Task: estimate the PBEsol result for FrLiZnSe2 (I-4m2).
Answer: mean electron mass 0.16 m_e